Sc3Co11B4 (P6/mmm); r²SCAN; V/N: 11.1 Å^3/atom
Y3Cu5 (Cmcm); r²SCAN; V/N: 18.8 Å^3/atom
Ac3CuSiSe7 (P63); r2SCAN+rVV10; V/N: 27.2 Å^3/atom
NdCu2O4 (C2/c); r²SCAN; V/N: 11.6 Å^3/atom
KBC7 (P-6m2); r2SCAN+rVV10; V/N: 12.9 Å^3/atom
Al4Ge3Sb4SiO24 (Cmm2); r2SCAN+rVV10; V/N: 9.7 Å^3/atom
Li2MgSiC2 (I-42d); r²SCAN; V/N: 9.8 Å^3/atom
aluminum monoselenide (P63/mmc); HSE06; V/N: 27.7 Å^3/atom
Ca2MgTe3 (P63/mmc); r2SCAN+rVV10; V/N: 30.0 Å^3/atom
CsTh2As3 (P-3m1); rev-vdW-DF2; V/N: 32.5 Å^3/atom
LaThSiO4N (P21/c); r²SCAN; V/N: 14.5 Å^3/atom
Co2NiSi6 (Immm); r²SCAN; V/N: 12.6 Å^3/atom